Simulation summary

1. ZnGaAlO$_4$ [No. 74], (121) slab: r²SCAN (remark: may be polar) specific surface energy 1.73 J m-2
2. ordered In$_{0.5}$Al$_{0.5}$Sb [No. 115], (112) slab: r2SCAN+rVV10 specific surface energy 0.64 J m-2
3. C$_6$H$_{14}$N$_4$ [No. 15], (20$\bar{1}$) slab: r2SCAN+rVV10 specific surface energy 0.14 J m-2
4. elpasolite Cs2LiYCl6 [Fm-3m], (110) surface: r2SCAN+rVV10 specific surface energy 0.31 J m-2